According to r²SCAN+rVV10, calcium platinum iodide (Ca3PtI4) (P-3m1) has an E_form of -1.51 eV per atom.
According to r²SCAN+U, sodium calcium vanadium fluoride (NaCaVF5) (C2/m) has a formation energy ΔE_cp relative to the most competing phases of 37 meV/atom.
At the DFT (r2SCAN) level, BaCd2Tl2 (I4/mmm) shows a V/N of 30.2 A^3/atom.
According to r²SCAN+U, KLiWCl6 (Pmmm) has a calculated lowest direct bandgap of 1.42 eV.